Simulation summary

CuC5N2H5I [P-1, no. 2] by r2SCAN+rVV10 => magnitude of C_Q(I) 447 MHz, position of the highest-frequency peak in the iodine NQR spectrum 130 MHz
Ca2MgRh4As3 [P-4m2] by r2SCAN => magnitude of C_Q(Mg) 0.911 MHz, position of the highest-frequency peak in the magnesium NQR spectrum 0.273 MHz
NiNb2O6 (nickel niobate) [P4_2/mnm, no. 136] by r2SCAN+U => magnitude of C_Q(Nb) 22.7 MHz, position of the highest-frequency peak in the niobium NQR spectrum 3.53 MHz
CeScNi2Ge2 [P-3m1, no. 164] by r2SCAN => magnitude of C_Q(Ni) 16.3 MHz, position of the highest-frequency peak in the nickel NQR spectrum 8.13 MHz, V_zz(Ge) 7.95 ×10²¹ V/m², Ge quadrupolar asymmetry parameter η_Q 0.00, magnitude of C_Q(Ge) 37.7 MHz, position of the highest-frequency peak in the germanium NQR spectrum 6.28 MHz
Ca2Sc2Bi2S [I4/mmm, no. 139] by r2SCAN+rVV10 => magnitude of C_Q(Sc) 35.0 MHz, position of the highest-frequency peak in the scandium NQR spectrum 7.39 MHz, V_zz(Bi) -11.4 ×10²¹ V/m², Bi quadrupolar asymmetry parameter η_Q 0.00, magnitude of C_Q(Bi) 117 MHz, position of the highest-frequency peak in the bismuth NQR spectrum 19.5 MHz
V2Pd9Al [P4/mmm, no. 123] by r2SCAN => magnitude of C_Q(Al) 0.343 MHz, position of the highest-frequency peak in the aluminum NQR spectrum 0.103 MHz
La4Bi2SbAs [P2/m, no. 10] by r2SCAN+rVV10 => magnitude of C_Q(As) 4.69 MHz, position of the highest-frequency peak in the arsenic NQR spectrum 2.45 MHz
CaAgGa2Al2 [P-3m1, no. 164] by r2SCAN => magnitude of C_Q(Al) 7.88 MHz, position of the highest-frequency peak in the aluminum NQR spectrum 2.36 MHz